gaseous TaF4(NHtBu)⁺ (doublet, cation of: (tert-butylamido)tetrafluorotantalum) was studied in ωB97X-D3(BJ) (remark: the ion is at best metastable), where its maximum Hirshfeld spin population on a single F atom equals 0.03 and its Hirshfeld spin population on the tert-butylamido ligand equals 0.94.
Within ωB97X-D3(BJ), gaseous IrF3Cl (name: chlorotrifluoroiridium) is found to have a maximum Hirshfeld spin population on a single F atom of 0.21 and a Hirshfeld spin population on the Cl atom of 0.31.
Within ωB97X-D3(BJ), gaseous C5F10O⁻ (doublet, anion of: perfluoro(3-methyl-2-butanone)) is found to have a maximum Hirshfeld spin population on a single F atom of 0.03, a min. Hirshfeld spin on one C atom of 0.03, a maximum Hirshfeld spin population on a single C atom of 0.35 and a Hirshfeld spin population on the O atom of 0.41.
Within ωB97X-D3(BJ), gaseous TiF4(CO)⁻ (doublet, anion of: carbonyltetrafluorotitanium) is found to have a maximum Hirshfeld spin population on a single F atom of 0.03 and a Hirshfeld spin population of the CO ligand of 0.01.
Within ωB97X-D3(BJ), gaseous i-C3F7CN⁻ (doublet, much stretched, anion of: heptafluoroisobutyronitrile) is found to have a maximum Hirshfeld spin population on a single F atom of 0.35, a min. Hirshfeld spin on one C atom of 0.01, a maximum Hirshfeld spin population on a single C atom of 0.37 and a Hirshfeld spin population on the N atom of 0.16.
gaseous CF3CHFCHF2⁺ (doublet, cation of: 1,1,1,2,3,3-hexafluoropropane) was studied in ωB97X-D3(BJ), where its maximum Hirshfeld spin population on a single F atom equals 0.13, its Hirshfeld spin population per CH group (minimum value) equals 0.28, its maximum Hirshfeld spin on an individual CH fragment equals 0.35 and its Hirshfeld spin population of the carbon atom with no attached hydrogen equals 0.03.
gaseous WF3Cl3⁻ (doublet, anion of: trichlorotrifluorotungsten) was studied in ωB97X-D3(BJ), where its maximum Hirshfeld spin population on a single F atom equals 0.07 and its Hirshfeld spin population per Cl atom equals 0.05.
Within ωB97X-D3(BJ), gaseous C2F3Cl⁺ (doublet, cation of: chlorotrifluoroethylene) is found to have a maximum Hirshfeld spin population on a single F atom of 0.09, a min. Hirshfeld spin on one C atom of 0.28, a maximum Hirshfeld spin population on a single C atom of 0.29 and a Hirshfeld spin population on the Cl atom of 0.18.
Within ωB97X-D3(BJ), gaseous MoF3Cl3⁻ (doublet, anion of: trichlorotrifluoromolybdenum) is found to have a maximum Hirshfeld spin population on a single F atom of 0.07 and a Hirshfeld spin population per Cl atom of 0.05.
gaseous [(NbF5)2]⁺ (doublet, cation of: niobium pentafluoride dimer) was studied in ωB97X-D3(BJ), where its maximum Hirshfeld spin population on a single F atom equals 0.91.
gaseous C6HF5⁻ (doublet, anion of: pentafluorobenzene) was studied in ωB97X-D3(BJ), where its maximum Hirshfeld spin population on a single F atom equals 0.10, its lowest Hirshfeld spin population on one C atom that bears no H equals 0.03, its highest Hirshfeld spin population on one C atom that bears no H equals 0.37 and its sum of Hirshfeld atomic spin populations over the CH group equals 0.17.
gaseous SnF3(OH)⁻ (doublet, anion of: trifluoro(hydroxo)tin) was studied in ωB97X-D3(BJ), where its maximum Hirshfeld spin population on a single F atom equals 0.14 and its integrated spin density on the OH ligand (Hirshfeld partitioning) equals 0.06.